| compound | space group | functional | result |
|---|---|---|---|
| K2Fe(SeO4)2·2H2O | P-1, No. 2 | r2SCAN+U | Se 4p orbital occupancy per atom 1.4; Se 4p-band center vs. VBM (occupied states) -6.99 eV; O 2p orbital occupancy per atom 4.9; O 2p-band center vs. VBM (occupied states) -4.21 eV |
| Zr2IrGe2 | C2/m, No. 12 | DFT-r2SCAN | Ge 4p orbital occupancy per atom 3.0; centroid of the occupied Ge 4p PDOS (EF = 0) -3.66 eV |
| Fr2RbTlCl6 | Fm-3m, No. 225 | r2SCAN+rVV10 | Rb 4p orbital occupancy per atom 6.0; Rb 4p-band center vs. VBM (occupied states) -8.15 eV; Tl 6s orbital occupancy per atom 1.0; Tl 6s-band center vs. VBM (occupied states) -5.51 eV; Tl 6p orbital occupancy per atom 1.4; Cl 3p orbital occupancy per atom 5.6 |
| PrIr2Ge2 | P4/nmm, No. 129 | DFT-r2SCAN | Pr 5d orbital occupancy per atom 2.2; centroid of the occupied Pr 5d PDOS (EF = 0) -2.74 eV; Ir 5d orbital occupancy per atom 8.1; centroid of the occupied Ir 5d PDOS (EF = 0) -3.00 eV; Ge 4s orbital occupancy per atom 1.4; centroid of the occupied Ge 4s PDOS (EF = 0) -9.47 eV |